First-principles data

Compound, Space group, Theory, Bulk modulus [GPa]
tetragonal FeMoO4Cl, "P4/nmm, no. 129", r2SCAN+U+rVV10, 34